Calculations on AlSc3B in No. 221 (spin-orbit: if heavy) with anisotropic Eliashberg theory in r2SCAN yield a Tc (anisotropic Eliashberg, r2SCAN, any SOC correction included) of 8.4 K.
Calculations on NiBe3 in P21/m with anisotropic Eliashberg theory in r2SCAN yield a Tc (anisotropic Eliashberg, r2SCAN, any SOC correction included) of 0.6 K.
With anisotropic Eliashberg theory in r2SCAN, we obtain for NiSi4P3 in R3m (spin-orbit: if heavy) a Tc (anisotropic Eliashberg, r2SCAN, any SOC correction included) of 0.0 K.
Calculations on V4CAs3 in P63/mmc (spin-orbit: if heavy) with anisotropic Eliashberg theory in r2SCAN yield a Tc (anisotropic Eliashberg, r2SCAN, any SOC correction included) of 0.1 K.
With anisotropic Eliashberg theory in r2SCAN, we obtain for Ti8N7 in Fm-3m (spin-orbit: if heavy) a Tc (anisotropic Eliashberg, r2SCAN, any SOC correction included) of 20.0 K.
Calculations on MoB (molybdenum monoboride) in No. 11 (spin-orbit: if heavy) with anisotropic Eliashberg theory in r2SCAN yield a Tc (anisotropic Eliashberg, r2SCAN, any SOC correction included) of 14.6 K.
With anisotropic Eliashberg theory in r2SCAN, we obtain for BaNi2P2 in I4/mmm (spin-orbit: if heavy) a Tc (anisotropic Eliashberg, r2SCAN, any SOC correction included) of 3.7 K.
Calculations on Ga4CaNaP4 in No. 164 (spin-orbit: if heavy) with anisotropic Eliashberg theory in r2SCAN yield a Tc (anisotropic Eliashberg, r2SCAN, any SOC correction included) of 2.6 K.
Calculations on MgNbB4 in P6/mmm (spin-orbit: if heavy) with anisotropic Eliashberg theory in r2SCAN yield a Tc (anisotropic Eliashberg, r2SCAN, any SOC correction included) of 20.1 K.
Calculations on Ti4ScN5 in No. 87 (spin-orbit: if heavy) with anisotropic Eliashberg theory in r2SCAN yield a Tc (anisotropic Eliashberg, r2SCAN, any SOC correction included) of 10.3 K.
Calculations on Ti3Rh3SiP2 in P-62m (spin-orbit: if heavy) with anisotropic Eliashberg theory in r2SCAN yield a Tc (anisotropic Eliashberg, r2SCAN, any SOC correction included) of 5.5 K.
Calculations on ZrNb13N in P4/mmm (spin-orbit: if heavy) with anisotropic Eliashberg theory in r2SCAN yield a Tc (anisotropic Eliashberg, r2SCAN, any SOC correction included) of 16.5 K.
With anisotropic Eliashberg theory in r2SCAN, we obtain for Al3Ca in No. 194 (spin-orbit: if heavy) a Tc (anisotropic Eliashberg, r2SCAN, any SOC correction included) of 1.8 K.
With anisotropic Eliashberg theory in r2SCAN, we obtain for ordered Zr0.5Ti0.5N in No. 141 (spin-orbit: if heavy) a Tc (anisotropic Eliashberg, r2SCAN, any SOC correction included) of 16.8 K.
With anisotropic Eliashberg theory in r2SCAN, we obtain for ScZr3N4 in Pm-3m a Tc (anisotropic Eliashberg, r2SCAN, any SOC correction included) of 6.3 K.
Calculations on CrB-type YGe (spin-orbit: if heavy) with anisotropic Eliashberg theory in r2SCAN yield a Tc (anisotropic Eliashberg, r2SCAN, any SOC correction included) of 0.0 K.